| compound | space group | case | functional | remark | result | observed |
|---|---|---|---|---|---|---|
| FeCoPt$_{2}$ | Cm | neutral antisite platinum on the cobalt sublattice (PtCo), 36-atom simulation cell | DFT-PBEsol | - | density of electronic states g(E) within roughly 0.4 eV on either side of the Fermi level 0.993 states/eV per atom; spin polarization near the Fermi level -40.87 %; total spin moment m$_{s}$ of the cell 47.61 μB; highest spin magnetic moment among all atomic sites 2.938 μB | - |
| Ru$_{2}$IrCo | P$\bar{6}$m2 | (11$\bar{2}$0) face, thickness t = 6.7 Å | DFT-PBEsol | - | density of electronic states g(E) within roughly 0.2 eV on either side of the Fermi level 1.424 states/eV per atom; spin polarization near the Fermi level -5.56 %; highest spin magnetic moment among all atomic sites 1.648 μB | - |
| Fe3C | R-3c | - | DFT-PBEsol | - | unit-cell edge length a 4.559 angstrom; unit-cell edge length c 12.81 angstrom | - |
| CsAuClF2 | C2/m | - | DFT-r2SCAN | - | V/N 27.3 A^3/atom | - |
| FePd$_{6}$Al | P4/mmm | - | PBEsol+DMFT | - | long-time d-shell moment in the paramagnet (maximum over sites) 2.918 μB; maximum instantaneous local moment of a d shell 3.032 μB | - |
| Pt$_{2}$PdTe$_{6}$ | - | (11-20) film, t$_{film}$ ≈ 10 Å, surface ∥ parent {10-10}_hex | DFT-HSE06 | - | work function φ 5.03 eV | - |
| ZrAuCu | P$\bar{6}$m2 | - | DFT-r2SCAN | - | heat of formation -0.40 eV per atom | - |
| CoCuInBi | Pmc2$_{1}$ | (110) face, thickness t = 12.9 Å | WC | - | density of electronic states g(E) within roughly 0.2 eV on either side of the Fermi level 0.825 states/eV per atom | - |
| ordered Zr$_{0.25}$Ti$_{0.75}$N | Cmmm | - | DFT-r2SCAN | - | unit-cell edge length a 6.134 angstrom; unit cell dimension b 8.668 angstrom; unit-cell edge length c 3.072 angstrom | - |
| ScPd$_{5}$S | P4/mmm | neutral scandium self-interstitial ($\mathrm{Sc_{i}}$), relative to the pure elements, supercell of 28 atoms | PET-OMAD-S (machine-learned potential) | - | formation energy E$_{f}$ -0.59 eV | - |
| Ti$_{3}$AgS$_{6}$ | P$\bar{3}$1c | neutral antisite silver on the titanium sublattice (AgTi) (site 1 of 2), 40-atom simulation cell | DFT-HSE06 | - | density of electronic states g(E) within roughly 0.4 eV on either side of the Fermi level 0.363 states/eV per atom | - |
| Al$_{2}$WO$_{6}$ | P4$_{2}$/mnm | vanadium dopant on a tungsten site, 1/4 substitution | DFT-HSE06 | doubtful | total spin moment m$_{s}$ of the cell 0.999 μB | - |
| Ba$_{3}$Au$_{3}$In$_{6}$Si$_{2}$Ge | Fmm2 | - | PET-OMat-S (machine-learned potential) | - | heat of formation -0.48 eV per atom | - |
| Cd$_{2}$GeTe$_{4}$ | I$\bar{4}$2m | - | AM05 | doubtful | directionally averaged hole effective mass (harmonic mean) 0.586 mₑ | - |
| α-OsP$_{4}$ | - | (010) face, thickness t = 18.7 Å | DFT-HSE06 | - | calculated lowest direct band-gap energy E$_{dir}$ 1.142 eV | bulk OsP4 (h, triclinic, P-1): band gap 0.6 eV (powder, 450 to 500 K, thermal gap, twice the resistivity activation energy, resistivity vs temperature) |
| Ba$_{2}$Sr$_{3}$CaO$_{6}$ | C2 | - | rigid-ion Morse (force field) | - | incompressibility 72 GPa | - |
| TaNi$_{2}$Al$_{2}$Ge | I4/mmm | - | DFT-HSE06 | - | density of electronic states g(E) within roughly 0.4 eV on either side of the Fermi level 0.205 states/eV per atom | - |
| α-TeVO4 | P21/c | - | PBEsol+DMFT | - | long-time d-shell moment in the paramagnet (maximum over sites) 0.992 μB; maximum instantaneous local moment of a d shell 1.566 μB | - |
| orthorhombic AgCs2NbSe4 | Fddd, #70 | Sn atom occupying a Nb lattice site, 1 in 4 | OFR2 | - | calculated largest eigenvalue gap in the neighborhood of the Fermi level 1.835 eV; calculated HOMO-LUMO gap 0.000 eV | - |
| CaIrNi | C2/m | neutral nickel vacancy (VNi), relative to the pure elements, supercell of 36 atoms | r²SCAN+rVV10 | doubtful: it includes the strain energy of another functional's geometry | formation energy E$_{f}$ 1.45 eV | - |
| Sc$_{6}$PAs$_{5}$ | C2/m | (010) face, thickness t = 17.1 Å | DFT-r2SCAN | - | work function φ 4.32 eV | - |
| Fe$_{4}$Ni$_{5}$ | I4/mmm | (100) face, thickness t = 11.3 Å | DFT-PBEsol | - | work function φ 4.50 eV | - |
| MgPtSn | P$\bar{6}$2m | - | DFT (LDA) | - | density of electronic states g(E) within roughly 0.4 eV on either side of the Fermi level 0.363 states/eV per atom | - |
| InGa5As4Sb2 | P3m1 | - | SCAN | - | calculated HOMO-LUMO gap 0.000 eV | - |